First-principles data

| compound | space group | case | method | remark | result |
|---|---|---|---|---|---|
| underdense amorphous InGaZnO4 of density 5.24 g/cm³ | - | O atom (neighbours Zn at 1.81 Å (which has 3 O), Ga at 1.84 Å (4 O), In at 2.07 Å (4 O); 2.31 Å from the defect) at an O vacancy (charge +2; the missing O was bonded to 2 In and 2 Zn; nearest metals In at 2.4 Å, Zn at 2.4 Å, Zn at 2.5 Å, In at 2.7 Å and Ga at 3.4 Å) | HSE06 on r2SCAN geometries | such values missed their lab check; a learned potential made the glass | C_Q(¹⁷O) 6.39 MHz; electric field gradient asymmetry parameter 0.14 |
| wurtzite-structure GaN with 16.7% of its cation sites occupied by Sb | - | zero external stress, random alloy modelled by one Ga40Sb8N48 SQS | LDA | not checked against measurements; the gap is narrow, which makes responses unsure | c-axis longitudinal speed of sound under open-circuit conditions 6.89 km s⁻¹ |
| gas-phase dissociative electron attachment e⁻ + i-C3F7CN → CF3CF(CF2)CN⁻ (much stretched) + F | - | parent molecule: heptafluoroisobutyronitrile | ωB97M-V//ωB97X-D3(BJ) | not checked against measurements | thermochemical threshold E_th(0 K) 2.51 eV |
| hydroxylated anatase TiO2(001), with 4.7 terminal OH per nm² | - | N atom (in C11H24HfN3; bonded to 2 C and Hf; N-C 1.44 to 1.45 Å, N-Hf 2.01 Å) of reacted HfCp(NMe2)3 (turned into C11H24HfN3 (with H from the slab, on O)), coverage 0.78 per nm² | PBEsol ΔSCF on r2SCAN+rVV10 geometries | not checked against measurements; the real surface's full reconstruction is left out; other products may be lower | N 1s binding energy shift vs. N bound to 2 C and Hf in HfCp(NMe2)3 vapor -0.27 eV |
| single Pt atom adsorbed on monolayer WSe2 | - | - | rev-vdW-DF2 | the same calculation in r2SCAN+rVV10 missed its lab check on barriers | adatom migration barrier for hopping in the most favourable direction 0.499 eV |
| amorphous SiOCN with 11 at.% H (Si40O40N18C10H14 model) | - | reaction Si-N + HCl → Si-Cl + H-N of one molecule with one Si-N bond, one bond of length 1.75 Å, chosen for low product energy, between the attacked Si (bound to 2 O and 2 N) and the departing N (bound to 3 Si, at 125° and 126° to the bond) | transition-state theory on r2SCAN+rVV10 | not checked against measurements; the glass is a bond-switching model; the highest of 2 saddles; rough, as the saddle's unstable mode wasn't resolved; no tunnelling or back reaction | log10(A/s⁻¹) at 25 °C (ZPE term included in A) 9.8; log10 of the rate constant in s⁻¹ from the pre-reaction complex at 400 °C 3.7; log₁₀ of the pseudo-first-order rate constant per bond in s⁻¹, in equilibrium with gas at 1 bar and 400 °C 1.0; log10(A/s⁻¹) at 400 °C (ZPE term included in A) 10.4; log10 of the rate constant in s⁻¹ from the pre-reaction complex at 900 °C 6.7; log₁₀ of the pseudo-first-order rate constant per bond in s⁻¹, in equilibrium with gas at 1 bar and 900 °C 2.7 |
| CoSi | #198 | germanium on the cobalt site | RPBE + defect scattering theory | not checked against measurements; only the initial slope, as a whole at.% may add far less; may not be converged with the cell's size | residual resistivity per atomic percent in the dilute limit 2150 μΩ cm per at.% |
| asymmetric 44.4° grain boundary (1 -11 5)/(-1 -1 1) (Σ21) in CsCl-type IrAl | - | - | r2SCAN | - | interfacial excess volume per unit area 0.45 Å; minimum Al-Al distance 2.51 Å; shortest Al–Ir interatomic distance 2.33 Å; minimum Ir-Ir distance 2.67 Å |
| Cl atom loss from gaseous HfCl(OH) to form Hf(OH) | - | - | r2SCAN-D4//ωB97X-D3(BJ) | not checked against measurements; the spin-orbit correction may lower a closed shell slightly too much | bond dissociation energy at 0 K 5.28 eV |
| bilayer of α-In2Se3-type In2S3 (fourfold side down) with its upper layer shifted 5/12 of the cell's long diagonal from AbBcA AbBcA stacking | - | sites lettered from the bottom, anions in capitals, AbBcA BcCaB is at 1/3 | r2SCAN+rVV10 | not checked against measurements; rough, as the gap is nearly or fully closed; a layer's own planes slip at some shifts, so it may keep its form only by symmetry | energy relative to AbBcA BcCaB stacking 10.35 meV per unit cell; interlayer distance between facing atomic planes 3.045 Å; potential step (top vacuum minus bottom vacuum) -3163.7 mV |
| wurtzite GaN | #186 | iron interstitial, charge +2, spin 2, about Cs symmetry, nucleus: Ga with 4 N at 1.89 to 2.06 Å and 1 Fe at 2.52 Å, 2.52 Å from the atom with the most spin, mean of 2 alike | HSE06 | the sign means little, as η is near 1 | ⁶⁹Ga nuclear quadrupole coupling eQV_zz/h 34.3 MHz; asymmetry parameter η 0.97 |
| amorphous In-Ga-Zn-O (In:Ga:Zn = 1:3:2) | - | O atom (bonded to 1 In and 2 Ga; 3.16 Å from the defect) at an O vacancy (charge +2; the missing O was bonded to 1 In, 1 Ga and 1 Zn; nearest metals In at 2.2 Å, Ga at 2.5 Å, Zn at 2.7 Å, Zn at 3.0 Å and Ga at 3.8 Å) | HSE06 on r2SCAN geometries | such values missed their lab check; a learned potential made the glass; includes a lasting rearrangement of the glass | C_Q(¹⁷O) 5.80 MHz |
| initially clean monoclinic ZrO2(-111) with 3.0 O per nm² each replaced by 2 F | - | 1.33 nm² slab cell | r2SCAN+rVV10 | - | mean Bader charge before modification of surface Zr bonded to 1 F of the added atoms 2.65 e; average Bader charge on surface Zr atoms with 1 added F, after surface modification 2.70 e; starting mean length of the surviving Zr–O back bonds at surface Zr to which 1 added F will be bonded 2.181 Å; d_bb(Zr–O), mean over intact back bonds, after modification, surface Zr bonded to 1 added F 2.164 Å |
| β-Si3N4(0001) with 6.0 NH2 and 6.0 NH per nm² | - | cell's unreacted N-H bonds (16, held in place) around the step N-H* + Hf(NEtMe)4 → N-Hf(NEtMe)3* + HNEtMe, 1.5 nm² cell | PBEsol Born charges | not checked against measurements; the product may have lower forms; rough, from few k-points | combined infrared band strength of their stretches following the step, for polarisation normal to the surface 157 km/mol |
| Cu self-diffusion along the coincidence interface of Cu(111) with N-terminated wurtzite AlN(000-1) | - | matched at 13:9 surface cells, rotated by 13.9°, AlN strained by -2.2% and -2.2% | PBEsol | the same calculation in r2SCAN missed its lab check; an idealized interface | v_Cu migration energy, [-101] direction 1.03 eV; v_Cu migration energy, [1-21] direction 1.03 eV; energy barrier for migration of copper self-interstitials parallel to [-101] 0.54 eV; energy barrier for migration of copper self-interstitials parallel to [1-21] 0.54 eV |
| gaseous Ca(allyl) | - | name: (allyl)calcium | ωB97M-V without VV10//ωB97X-D3(BJ) | - | μ 1.09 D |